DFT results

Task: estimate the HSE result for the H-Al pair (H_i–Al_Hf) in monoclinic hafnium(IV) oxide (P21/c) (net spin 1 μB at charge -1 and 0 μB at charge -2, in a metastable form at charge -2) (remark: one charge is never the lowest (negative U); one charge would lose its carrier to a band; depends on the cell's size).
Answer: mass-weighted lattice relaxation ΔQ between the -1 and -2 charge states 2.42 amu^½ Å and largest atom displacement on changing charge state, -1/-2 0.14 Å

Q: What does ωB97X-D3(BJ) give for gaseous AlH2(NHtBu)⁻ (doublet, anion of: (tert-butylamido)dihydridoaluminium) (remark: the ion is at best metastable)?
A: The Al Hirshfeld charge is -0.09 e, the q_Hirshfeld of each terminal H on the central Al is -0.24 e, the Hirshfeld charge on the tert-butylamido ligand is -0.43 e, the net Hirshfeld spin population at the Al site is 0.76, the Hirshfeld spin population of each monatomic H ligand on the central Al is 0.05 and the Hirshfeld spin population on the tert-butylamido ligand is 0.14.

Q: What does r2SCAN+rVV10//rev-vdW-DF2 give for adsorbed AlH(CH3)2I on Al/Sc-terminated Al3Sc(111) (remark: the same calculation in rev-vdW-DF2 missed its lab check; some starts fell apart, so it may be short-lived)?
A: The ΔE_form (ref. Al(s), CH4(g), HI(g), H2(g)) is -1.49 eV.

Task: estimate the PBE0-D3(BJ) result for gaseous PMe2(vinyl).
Answer: shortest P-C bond in the coordination sphere of the central atom 1.808 Å, largest P-C separation between central P and a ligand C 1.842 Å, IAO partial charge of the central P atom 0.59 e and Bader partial charge on the P centre 1.61 e

Q: What does RPBE//rev-vdW-DF2 give for the reaction MoCl4* + H* → MoCl3* + HCl* on Si-terminated tetragonal MoSi2(112) (remark: this method puts whole depositions too far uphill)?
A: The reaction energy relative to isolated adsorbed species, without coadsorbate interactions is -0.55 eV.

Task: estimate the LC-ωPBE-D3(BJ)/SMD//B3LYP-D4 result for the aqueous oxidation of the Ge-H bond of GeH(GeH3)2-H (a cluster model of germanium) by HO2⁻ (no further explicit waters, etchant at 1 mol/L, one-step oxidation) (remark: this method missed its lab check; the change with temperature is unreliable; B3LYP-D4 and ωB97M-V disagree, so the saddle may be misplaced; with so few waters the separated reactants lie too high, so the etchant seems too reactive; ωB97M-V's barriers for Ge and SiGe are far above those from measured etch rates).
Answer: log10 of the per-bond transition state theory rate in s⁻¹ at 80 °C in 1 M etchant -8.0

Q: What does HISS give for oxygen vacancy in amorphous In–Ga–O (In:Ga = 1:5) (180-atom sample no. 7, Fermi level at the conduction band minimum, against ½O2) (remark: a learned potential made the glass; not checked against measurements)?
A: The ΔEf(min) + ΔEm(long-range) for charge state +2 is 5.21 eV.

Task: estimate the r2SCAN+rVV10 result for bis(ethylbenzene)molybdenum adsorbed on a full inhibitor layer of ethanol (bound by EtOH → C2H5O* + ½ H2; 6.7 per nm²) on bare (100) face of TiN (1.78 nm² cell) (remark: not checked against measurements; its electronic state is in doubt).
Answer: energy of molecular adsorption, with negative values meaning bound -0.67 eV

Q: What does RPBE//r2SCAN+rVV10 give for Pt(111) slab, initially bare, with O surface coverage of 11.2 atoms per square nanometre (0.80 nm² cell) (remark: a rebuilt layer, which a real surface needn't reach; r2SCAN+rVV10 missed its lab check on level shifts; r2SCAN+rVV10's magnetism here may be an artefact)?
A: The surface work function is 6.06 eV and the work function shift with respect to the unmodified surface is 0.56 eV.

Task: estimate the r2SCAN molecular dynamics result for one impact of a neutral 25 eV H atom on bare Si(100), with buckled dimers (p(2×2)) (incident along the normal, aimed at a point 0.1 Å from the highest Si atom, on a line that passes 0.10 Å from Si at the top and 1.82 Å from Si 1.4 Å below the top, slab at 0 K) (remark: the pseudopotentials make the closest collision's repulsion too low; one trajectory, not a mean).
Answer: total kinetic energy of the atoms remaining at the end of the 113 fs trajectory 1.59 eV, final ΔE_pot (t = 113 fs) 1.93 eV and dissipated energy E_diss from damping that mimics the surrounding solid (end of run, 113 fs) 0.04 eV

Q: What does B2GP-PLYP-D3(BJ)//ωB97X-D3(BJ) give for gaseous Se(vinyl) (name: vinylselenium) (remark: not checked against measurements; a ground state's spin is unsure)?
A: The adiabatic IE with rearrangement upon ionization is 8.45 eV.

Q: What does r2SCAN + T-matrix and Boltzmann transport give for an interstitial N atom (N_i) in zinc-blende boron monophosphide (F-43m) (charge +1, no free-carrier scattering, 1e20 defects/cm³) (remark: this method missed its lab check on dopants that give free carriers)?
A: The average defect scattering rate of 1.5 THz phonons from the force-constant difference alone is 0.12 ns⁻¹, the average defect scattering rate of 2 THz phonons from the force-constant difference alone is 0.40 ns⁻¹, the average defect scattering rate of 3 THz phonons from the force-constant difference alone is 2.5 ns⁻¹, the average defect scattering rate of 4 THz phonons from the force-constant difference alone is 12 ns⁻¹, the average defect scattering rate of 6 THz phonons from the force-constant difference alone is 110 ns⁻¹ and the average defect scattering rate of 8 THz phonons from the force-constant difference alone is 91 ns⁻¹.

Task: estimate the transition-state theory on rev-vdW-DF2//r2SCAN+rVV10 result for the reaction C3H9Si* + H2 → C3H10Si + H* at a full inhibitor layer of chlorotrimethylsilane (bound by SiMe3Cl → SiC3H9* + Cl*; 2.0 per nm²) on clean Mo(110) surface (1.54 nm² cell, gas at 10 Pa) (remark: r2SCAN+rVV10 missed its lab check on layers' densities and losses; a barrierless path may exist; the products lie above the transition state; the saddle covers only an earlier part of the step).
Answer: Arrhenius parameter Ea for the rate constant from the adsorbed state at 250 °C 0.20 eV, log10 of the rate constant from the adsorbed state in s⁻¹ at 250 °C 9.4 and log10 of the reaction probability per surface collision at 250 °C -3.9

Q: What does r2SCAN ΔSCF on r2SCAN+rVV10 geometries give for an F atom (bonded to C; 2.2 Å above the adsorbate-free surface's top heavy atom; one of 3 alike) of intact adsorbed hexafluoroacetylacetone (enol) on β-Si3N4(0001) slab terminated by 6.0 NH2 and 6.0 NH per square nanometer of surface (coverage 0.67 per nm²) (remark: not checked against measurements; at best metastable, as a reacted form is lower)?
A: The F 1s core-level shift vs. C-bonded F lying 1.35 Å from its non-hydrogen neighbour in gaseous Hhfac is -3.16 eV, the initial-state part of the F 1s shift (relative to F bonded to C in gaseous Hhfac, 1.35 Å from its heavy neighbour) is -2.16 eV and the final-state (screening) part of the F 1s shift (relative to F bonded to C in gaseous Hhfac, 1.35 Å from its heavy neighbour) is -1.00 eV.

Task: estimate the r2SCAN+rVV10 result for the ferroelectric orthorhombic phase of HfO2 with 50% Zr on cation sites, the dopants filling neighbouring cation layers perpendicular to [100] one after another (stress-free, Hf16Zr16O64 cell, lowest unconstrained path found for polarization reversal in 32 formula units) (remark: not checked against measurements).
Answer: energy barrier for polarization reversal 55.2 meV per formula unit

Task: estimate the scalar-relativistic r2SCAN result for a single gas-phase pair of neutral Be and I atoms (lowest electronic state found).
Answer: ε_HOMO(R = 0.45 Å) -2.47 eV, ε_HOMO(R = 0.5 Å) -2.36 eV, ε_HOMO(R = 0.6 Å) -2.14 eV, ε_HOMO(R = 0.7 Å) -2.01 eV, ε_HOMO(R = 0.8 Å) -2.16 eV and ε_HOMO(R = 0.9 Å) -2.49 eV

Task: estimate the HSE06 on r2SCAN geometries result for an O atom (bonded to 4 Zn; 2.61 Å from the defect) at an O vacancy holding one H (charge -1; as H on metal; the missing O was bonded to 1 In, 1 Ga and 2 Zn; nearest metals Ga at 1.7 Å, Zn at 2.0 Å, Zn at 2.4 Å, In at 3.1 Å and Ga at 3.2 Å) in InGaZnO4 with an amorphous structure (remark: such values missed their lab check; a learned potential made the glass; it may ionize in a larger cell; metals trap two of the electrons, and in HSE06 such forms are almost never as stable as charge +1).
Answer: nuclear quadrupole coupling constant C_Q of ¹⁷O 2.58 MHz

Q: What does r²SCAN give for an O atom (bonded to 3 In; 2.56 Å from the defect) at interstitial H (charge +1; as a hydroxyl; nearest metals In at 2.6 Å, In at 2.6 Å, In at 2.8 Å, In at 2.8 Å and In at 3.5 Å) in In2O3 with an amorphous structure (remark: such values missed their lab check; a learned potential made the glass)?
A: The nuclear quadrupole coupling constant C_Q of ¹⁷O is 4.56 MHz and the EFG asymmetry parameter η is 0.73.

Q: What does harmonic transition-state theory on RPBE//rev-vdW-DF2 give for RhCl(PF3)2(a) + AlH3(a) → Rh(PF3)2(a) + AlH3Cl(a) on a Rh(111) surface?
A: The base-10 logarithm of the per-site forward rate constant in s⁻¹ at 200 °C and unit coverages is 9.2, the base-10 logarithm of the per-site forward rate constant in s⁻¹ at 300 °C and unit coverages is 9.7, the base-10 logarithm of the per-site forward rate constant in s⁻¹ at 400 °C and unit coverages is 10.1 and the base-10 logarithm of the per-site reverse rate constant in s⁻¹ at 300 °C and unit coverages is -1.7.

Task: estimate the PBEsol + Boltzmann transport with a constant mean free path result for Y4RuCd (F-43m) (r2SCAN structure) (remark: not checked against measurements).
Answer: relative resistivity change in a transverse magnetic field (orbital effect, averaged over three axes, B times mean free path of 100 T nm) 7.3 %, relative resistivity change in a transverse magnetic field (orbital effect, averaged over three axes, B times mean free path of 1000 T nm) 170 %, orbital contribution to the longitudinal magnetoresistance at Bλ = 100 T nm, averaged over x, y and z 3.6 % and orbital contribution to the longitudinal magnetoresistance at Bλ = 1000 T nm, averaged over x, y and z 37 %

Q: What does ωB97X-D3(BJ) give for gaseous FeF(CO)3 (name: tricarbonylfluoroiron) (remark: a ground state's spin is unsure)?
A: The Fe Hirshfeld charge is 0.15 e, the F Hirshfeld charge is -0.35 e, the charge per CO ligand (Hirshfeld) is 0.07 e, the net Hirshfeld spin population at the Fe site is 2.76, the net Hirshfeld spin population at the F site is 0.16 and the Hirshfeld spin population per carbonyl ligand is 0.03.

Q: What does r2SCAN+rVV10 on rescaled rev-vdW-DF2 geometries give for one copper atom incorporated on the aluminum sublattice in the outermost plane of the aluminum-terminated (110) face of Al3Ta (remark: the same calculation in rev-vdW-DF2 missed its lab check on pure metals)?
A: The substitution energy of Cu for Al relative to bulk Cu and bulk Al is 0.66 eV and the E_seg (vs. equivalent site 5.3 Å deep, negative when this site is preferred) is 0.03 eV.

Q: What does GGA-PBEsol give for Pca2₁ Hf0.5Zr0.5O2 with 6.25% Ti on the cation sites ((111) film at 0% biaxial strain, one quasi-random Hf15Zr15Ti2O64 cell, uniform polarization reversal with oxygen crossing the cation planes, through Pbcm) (remark: not checked against measurements)?
A: The energy barrier for polarization reversal is 140.3 meV per formula unit, the energy difference between the reversed and initial states at fixed dopant positions is 0.2 meV per formula unit and the spontaneous polarisation along c, taken as half the switched charge is 67.9 μC/cm².

Task: estimate the BEEF-vdW on rescaled rev-vdW-DF2 geometries result for stepped Ru(10-15) with one Ru atom at a depth of 0.8 Å replaced by As (remark: the same calculation in rev-vdW-DF2 missed its lab check on pure metals).
Answer: E_form(As_Ru) with respect to AsH3(g) − 3/2 H2(g) and solid Ru -1.79 eV and E_seg (vs. equivalent site 3.9 Å deep, negative when this site is preferred) -1.83 eV